When the ligand transfer O* + CCl4 → O-CCl3* + Cl*, which hands Cl to a top Zn atom (originally bonded to 3 O) on clean wurtzite ZnO(10-10) surface (1.34 nm² surface cell) is calculated with RPBE//r2SCAN+rVV10 (remark: not checked against measurements), the adsorption energy E$_{ads}$ prior to reaction, with negative values for exothermic adsorption is 0.17 eV.
We ran rev-vdW-DF2//r2SCAN+rVV10 on the etch step (*Si)GeCl3 + H2O(g) → *SiH + GeCl3(OH)(g) (H2O breaking the last Ge-Si back bond) on Si(111), with one H on each top Si atom (1.15 nm² cell) (remark: not checked against measurements) and found that its adsorption energy ΔE$_{ads}$ of the unreacted species (more negative = more strongly bound) is -0.24 eV, its overall reaction energy (isolated reactants to isolated products) is 0.64 eV, its energy change on forming the adsorbed products from the separated reactants is 0.32 eV and its E$_{des}$ of the gaseous product is 0.32 eV.
When the reaction O-SiH3* + N2H4 → O-SiH2(NHNH2)* + H2 (co-reactant's ligand exchange; following O-H* + SiH3(NiPr2) → O-SiH3* + HNiPr2; the grafted Si is bonded to one O of the surface) on silanol-terminated SiO$_2$(101) in the α-cristobalite structure, α$_{OH}$ = 4.9 OH/nm² (single silanols only) (1.63 nm² surface cell) is calculated with ωB97M-V//r2SCAN+rVV10 (remark: not checked against measurements), the E$_{ads}$ of the unreacted molecule (negative = bound) is -0.86 eV, the reaction energy ΔE, separated reactants → separated products is -0.82 eV, the reaction energy at the most stable site found, from separated reactants to separated products is -0.99 eV, the pre-desorption reaction energy, from separated reactants to adsorbed products is -0.89 eV and the desorption energy of the volatile product is 0.07 eV.
We ran r2SCAN+rVV10 on the reaction Si3H8(g) → SiH(SiH3)2* + H* (dissociative adsorption) at the two atoms of one dimer (bare Ge and bare Ge) on otherwise H-covered Si(001)-2×1 (2.36 nm² cell) (remark: not checked against measurements) and found that its E$_{ads}$ of the unreacted molecule (negative = bound) is -0.53 eV and its reaction energy with the separated reactants as the zero of energy, to the product is -2.11 eV.
When the reaction AsH3(g) → AsH2* + H* (dissociative adsorption) at the two atoms of one dimer (bare Ge and bare Ge) on bare Ge(001)-(2×1) surface, biaxial strain +1.5% (2.64 nm² surface cell) is calculated with rev-vdW-DF2//r2SCAN+rVV10 (remark: not checked against measurements), the E$_{ads}$ of the unreacted molecule (negative = bound) is -0.62 eV and the reaction energy with the separated reactants as the zero of energy, to the product is -1.40 eV.
We ran RPBE//r2SCAN+rVV10 on the etch step SOCl2(g) → Cl (on 1 Ti) + SOCl (on 1 O and 1 Ti) (SOCl2 breaking its S-Cl bond) on bare (101) surface of anatase TiO$_2$ (1.16 nm² surface cell) (remark: not checked against measurements) and found that its adsorption energy ΔE$_{ads}$ of the unreacted species (more negative = more strongly bound) is 0.08 eV and its product energy minus the sum of the isolated reactant energies is -0.06 eV.
When the reaction GeH4(g) → GeH3* + H* (dissociative adsorption) at the two atoms of one dimer (bare Si and bare Si) on clean Si(001)-2×1 with one C atom at the nearest top-layer site of the same type, not bonded to the site (2.36 nm² surface cell) is calculated with rev-vdW-DF2//r2SCAN+rVV10 (remark: not checked against measurements), the E$_{ads}$ of the unreacted molecule (negative = bound) is -0.38 eV and the reaction energy with the separated reactants as the zero of energy, to the product is -2.20 eV.
When the reaction O-SiMe3* + NH3 → O-H* + SiMe3(NH2) (inhibitor's displacement; following O-H* + SiMe3(NMe2) → O-SiMe3* + HNMe2; the grafted Si is bonded to one O of the surface) on hydroxylated α-Al$_2$O$_3$(0001) with 15.3 bridging OH/nm² (1.37 nm² surface cell) is calculated with RPBE//r2SCAN+rVV10 (remark: not checked against measurements), the E$_{ads}$ of the unreacted molecule (negative = bound) is -0.07 eV, the reaction energy ΔE, separated reactants → separated products is -0.26 eV, the pre-desorption reaction energy, from separated reactants to adsorbed products is -0.32 eV and the desorption energy of the volatile product is 0.06 eV.